Calculated properties

Ti2TaP [Cmcm] | GGA-PBEsol | density of states N(E) averaged over approximately EF ± 0.4 eV: 0.692 states/eV per atom | Voigt–Reuss–Hill shear modulus: 96.52 GPa | modulus of elasticity (Hill average): 246.9 GPa | Poisson's ratio from the Hill-averaged bulk and shear moduli: 0.279 | longitudinal sound speed in the polycrystalline material: 6.098 km s⁻¹ | S-wave velocity of the polycrystalline material: 3.377 km s⁻¹
Pt₂S₂SeTe [P2/m], neutral tellurium vacancy (V_Te), 24 atoms per supercell | r2SCAN+rVV10 | density of states N(E) averaged over approximately EF ± 0.4 eV: 0.237 states/eV per atom
Ta₂Al [I4₁/amd], neutral nitrogen interstitial (Nᵢ), 24 atoms per supercell | HSEsol | density of states N(E) averaged over approximately EF ± 0.4 eV: 0.365 states/eV per atom
CaY2Pd [P4/mmm], neutral Ca vacancy, 32-atom cell | GGA-PBEsol | density of states N(E) averaged over approximately EF ± 0.4 eV: 1.121 states/eV per atom